DFT results

adsorbed atomic H on Al/Sc-terminated, (111)-oriented Al$_3$Sc predosed with I to a coverage of 5.2 × 10¹⁴ atoms/cm², lateral cell area: 1.16 nm²
functional: rev-vdW-DF2
closest H(ads)–Al(surf) contact: 1.88 Å
closest H(ads)–Sc(surf) contact: 2.02 Å